Computed values

Q: What does HSE06 give for interstitial H (H_i) in Ga5As3S3 [Pmm2] (remark: further charges may be stable)?
A: The transition level above valence band (+1/-1) is 1.62 eV and the transition level below conduction band (+1/-1) is 0.09 eV.

Q: What does HSE06 give for Mg vacancy in LiMg2RuH7 [P63/mmc]?
A: The transition level above valence band (0/-2) is 2.85 eV and the transition level below conduction band (0/-2) is 1.70 eV.

Q: What does r²SCAN give for a defect pair of Cl replacing S and O replacing S (ClS–OS) in tungstenite (tungsten(IV) sulfide) [P63/mmc]?
A: The binding energy (positive if they attract) (Cl_S(+1) + O_S(0) → Cl_S–O_S(+1)) is 0.08 eV and the binding energy (positive if they attract) (Cl_S(0) + O_S(0) → Cl_S–O_S(0)) is 0.13 eV.

Q: What does r²SCAN with HSE06 band edges give for a Sb vacancy defect (VSb) in Mg2InSbN4 [Pmn21] (remark: further charges may be stable)?
A: The transition level above valence band (+3/+2) is 0.97 eV, the transition level below conduction band (+3/+2) is 1.27 eV, the transition level above valence band (+2/+1) is 1.29 eV and the transition level below conduction band (+2/+1) is 0.95 eV.